DFT results

- N vacancy close to the Si(111)/Si3N4 interface, within a-Si3N4, 3.2 Å beyond interface 1, first shell of 3 Si: HSE06 (remark: one site in one model; this method missed its lab check) Fermi energy relative to the Si VBM at which charge states +1 and 0 are equally stable 0.30 eV, (+1/0) charge transition level below the CBM of Si 0.83 eV, +1/0 trap level above the valence band edge of amorphous Si3N4 1.77 eV, (+1/0) charge transition level below the CBM of amorphous Si3N4 2.67 eV, Fermi energy relative to the Si VBM at which charge states 0 and -1 are equally stable 0.90 eV, (0/-1) charge transition level below the CBM of Si 0.22 eV
- the reaction Al(CH3)ClI* → Al(CH3)Cl* + I* on Al/Cu-terminated θ-CuAl2(101): RPBE//rev-vdW-DF2 (remark: this method puts whole depositions too far uphill) reaction energy relative to isolated adsorbed species, without coadsorbate interactions -0.12 eV
- hexagonal Al1 N1 Ti2 (space group P63/mmc, no. 194), Sb dopant on a N site (Sb(N)): RPBE on r2SCAN geometries (remark: not checked against measurements) defect formation energy of dissolved Sb, chemical potentials set by bulk Sb and N2 8.78 eV
- single copper adatom on Ta(110) whose surface layer is a quarter Cr: RPBE (remark: not checked against measurements; the added element's arrangement is assumed) lowest hopping diffusion barrier 0.498 eV, Ea (exchange mechanism, adatom with surface atom) 1.465 eV
- dissociation of adsorbed Si2H6 into adsorbed SiH3SiH2 and H on CH2CHCH2-precovered Co/Si-terminated CoSi(100) (3.4 CH2CHCH2/nm²), 1.17 nm² of surface per periodic cell: optB88-vdW//rev-vdW-DF2 (remark: not checked against measurements; the layer rearranges into a higher form than its reference, and a lower one may exist; an adsorbed state may be short-lived; it may split as it lands) reaction energy relative to isolated adsorbed species, without coadsorbate interactions 0.08 eV
- Mg diffusion along the coincidence interface of Cu(111) with N-terminated wurtzite AlN(000-1), 13:9 coincidence cell, rotation angle 13.9°, AlN strained by -2.2% and -2.2%: PBEsol (remark: the same calculation in r2SCAN missed its lab check; an idealized interface; the cell's two interfaces act on each other across the thin layer) activation energy for migration of the Mg–vacancy pair on Cu sites along [-101] 1.63 eV, activation energy for migration of the Mg–vacancy pair on Cu sites along [1-21] 1.63 eV, magnesium interstitial or interstitialcy migration barrier in the [-101] direction 1.31 eV, magnesium interstitial or interstitialcy migration barrier in the [1-21] direction 1.31 eV
- amorphous Al2O3 on amorphous InGaZn4O7, O vacancy with added F (charge +1; 2.1 Å into the amorphous Al2O3 from the interface; nearest its centre are F at 0.0 Å, Al at 1.8 Å and Al at 2.3 Å) in a stack: PBEsol on HSE06 geometries (remark: atoms' shifts narrowly missed their lab check; one small model of the interface) defect-induced initial-state ΔEB(Al 2p) for one atom at a distance of 1.8 Å from the defect center 0.55 eV, defect-induced initial-state ΔEB(Al 2p) for one atom at a distance of 2.3 Å from the defect center 0.48 eV, defect-induced initial-state ΔEB(Al 2p) for one atom at a distance of 2.4 Å from the defect center 0.24 eV, defect-induced initial-state ΔEB(O 1s) for one atom at a distance of 2.5 Å from the defect center 0.33 eV, defect-induced initial-state ΔEB(Al 2p) for one atom at a distance of 2.5 Å from the defect center 0.39 eV, defect-induced initial-state O 1s binding-energy shift averaged over 2 atoms 2.6 Å from the defect center (lower-valued of 2 site types at that distance) 0.17 eV
- cassiterite (SnO2), Mn dopant on a Sn site (Mn(Sn)), charge +1, spin 2, about C2v symmetry, nucleus: O with 1 Mn at 2.05 Å and 2 Sn at 2.25 Å, 2.05 Å from the atom with the most spin: HSE06 ¹⁷O A_iso -13.5 MHz, anisotropic ¹⁷O hyperfine coupling constant b (A∥ = a + 2b) -32.0 MHz, e²qQ/h for ¹⁷O -12.1 MHz, EFG asymmetry parameter η 0.26, atomic spin population (Voronoi partitioning) 0.858 electrons, atomic s spin population ρs (PAW sphere) 0.013 electrons
- gas-phase dissociation BMe2(tBu) → BMe2 + tBu: ωB97M-V//ωB97X-D3(BJ) (remark: not checked against measurements) energy required to break the bond at T = 0 K 4.02 eV
- o-ZrO2 (Pca2_1) anion-codoped with N (3.12% of the anion sites) and Cl (3.12% of the anion sites), fully relaxed Zr32O60N2Cl2 supercell: LDA direction-averaged clamped-strain static permittivity 25.1, clamped static relative permittivity along a (long axis) 22.0, ε22^S (static) 26.7, static k value along the polar c axis at fixed strain 26.6
- the reaction Co(CH2CHCH)(CO)3* → Co(CO)3* + CH2CHCH* on Co/Si-terminated CoSi2(110): RPBE//rev-vdW-DF2 (remark: this method puts whole depositions too far uphill) reaction energy relative to isolated adsorbed species, without coadsorbate interactions -1.53 eV
- cubic Y2O3 (space group Ia-3), Ca on Y's site next to interstitial H, charge 0, on the Y site with 6 O at 2.28 Å: r2SCAN Bader charge of one O atom 1.4 Å from the defect center -1.43 e, Bader charge of one O atom 2.2 Å from the defect center -1.46 e, Bader charge of one O atom 2.3 Å from the defect center -1.46 e, Bader charge of one Y atom 2.9 Å from the defect center 2.20 e, average Bader charge of 2 O atoms 2.9 Å from the defect center -1.46 e, Bader charge of one O atom 3.0 Å from the defect center -1.47 e
- bare Si(100), with buckled dimers (p(2×2)), C atom (bonded to H and 2 C, and to Si of the surface; one of 2 alike) of intact adsorbed aniline, coverage 0.85 per nm²: r2SCAN ΔSCF on r2SCAN+rVV10 geometries (remark: not checked against measurements) core-level C 1s binding-energy shift relative to C bonded to H and 2 C in gaseous aniline, a mean over 2 such atoms -0.19 eV, initial-state part of the C 1s shift (relative to C bonded to H and 2 C in gaseous aniline, a mean over 2 such atoms) 1.76 eV, final-state (screening) part of the C 1s shift (relative to C bonded to H and 2 C in gaseous aniline, a mean over 2 such atoms) -1.95 eV
- β-SiC, vanadium dopant on a Si site, 3C polytype, charge 0, spin 1/2, about D2d symmetry, nucleus: C with 4 Si at 1.88 to 1.89 Å, 4.75 Å from the atom with the most spin, mean of 4 alike: r2SCAN on HSE06 geometries (remark: in a test radical the isotropic part was over 25% off the all-electron value) carbon-13 contact hyperfine coupling -1.14 MHz, axial component b of the carbon-13 hyperfine tensor (A∥ = a + 2b) -0.13 MHz
- a bilayer of H-MoSeTe (Se-Mo-Te from the bottom) on H-MoSeTe (Te-Mo-Se from the bottom) in AbA CbC stacking, sites lettered from the bottom, anions in capitals: optB86b-vdW (remark: not checked against measurements) valence band maximum with respect to the top-surface vacuum level -4.339 eV, conduction band edge with respect to the vacuum level above the slab -3.699 eV
- Pd substituting for one Si atom at a depth of 3.3 Å in Ni/Si-terminated NiSi(010), lattice parameters b < a < c: r2SCAN+rVV10 on rescaled rev-vdW-DF2 geometries (remark: the same calculation in rev-vdW-DF2 missed its lab check on pure metals) ΔE_sub (Pd from Pd(s), Si to Si(s)) 1.04 eV, segregation energy ΔE_seg referenced to a like site 5.0 Å beneath the surface (negative values favour this site) -0.53 eV
- attack of two HF molecules in water that cleaves the W–O bond of WO2(OH)-OWO2OH (a molecular model of WO3), extra explicit H2O: 3, etchant: 1 mol/L, preassociated, pathway: metal binds incoming ligand first: ωB97M-V/C-PCM//B3LYP-D4 (remark: this method missed its lab check; includes the metal's uptake of water; the metal may hold too few waters; forms with a further bridge, which can be much lower, were left out) free energy of the product complex with respect to the isolated reactants at 25 °C -90.3 kJ mol⁻¹
- Cl diffusion along the Σ3 (111)[1-10] symmetric tilt grain boundary in fcc Rh: RPBE (remark: the same calculation in r2SCAN missed its lab check) activation energy for migration of the Cl–vacancy pair on Rh sites along [1-10] 1.86 eV, activation energy for migration of the Cl–vacancy pair on Rh sites along [11-2] 1.86 eV, chlorine interstitial or interstitialcy migration barrier in the [1-10] direction 1.13 eV, chlorine interstitial or interstitialcy migration barrier in the [11-2] direction 1.13 eV
- Zn-substituted rocksalt CaO (2 Zn_Ca per 16-f.u. cell), one quasi-random cell, stress-free, space group Fmm2: r2SCAN+rVV10 (remark: not checked against measurements) average Zn bond length 2.281 Å, shortest bond distance involving zinc 2.216 Å, ECoN(Zn) 5.9, maximum deviation of zinc from its ideal crystallographic position 0.07 Å, average Ca bond length 2.366 Å, shortest bond distance involving calcium 2.325 Å
- SiH3Cl(ads) → SiH3(ads) + Cl(ads) on Si-terminated Mo3Si(110), N(CH3)2-precovered at 3.7 nm⁻², 1.35 nm² of surface per periodic cell: optB88-vdW//rev-vdW-DF2 (remark: not checked against measurements; an adsorbed state may be short-lived; the layer rearranges into a higher form than its reference, and a lower one may exist; the search may have missed a lower arrangement of the layer) reaction energy relative to isolated adsorbed species, without coadsorbate interactions 0.24 eV
- o-HfO2 (space group Pca21, no. 29), vacancy-Mg pair (Va(O)–Mg(Hf)), charge +1, spin 1/2, on the O site with 3 Hf at a mean 2.10 Å, about C1 symmetry, nucleus: O with 1 Mg at 2.06 Å and 3 Hf at 2.10 to 2.21 Å, 2.86 Å from the atom with the most spin: DD-PBE0 on HSE06 geometries (remark: this charge is never the stable one; the electron may be partly the host's own; the sign means little, as η is near 1) e²qQ/h for ¹⁷O 1.25 MHz
- Cr at the coincidence boundary between Cu (111) and Ru (0001), areal solute density 1/0.72 nm⁻², commensurate 13:12 surface cells, θ = 16.1°, ε(Ru) = -2.7%, -2.7%: PBEsol (remark: the same calculation in r2SCAN missed its lab check; an idealized interface, with no sites tried inside the Ru; the conductor would break within itself first) solute-induced change in the work of separation per solute atom in the Rice-Wang model, solute on the Ru side after fracture (negative = embrittling) 0.71 eV
- H interstitial near the HfO2–Si(001) interface, 0.1 Å into the amorphous HfO2 from interface 2, the lower (001) face of Si against HfO2, bonded to 1 O at charge +1, bonded to 1 H at charge -1: HSE06 (remark: one site in one model; its rebonding leaves an atom further out short of a bond; this method missed its lab check) 29Si isotropic hyperfine interaction at the main spin-bearing atom, charge state 0 -290.4 MHz
- H interstitial in amorphous In-W-O (In:W = 5:1), charge -1 (hydroxyl), O–In bond lengths 2.18 and 2.20 Å, O–W 2.50 Å, H to next O 1.88 Å: r2SCAN (remark: a learned potential made the glass; this method's wavenumbers just missed their lab check) O-H stretching frequency in the harmonic approximation 3388 cm⁻¹, O–H bond length 0.982 Å, q_Bader(H) 0.60 e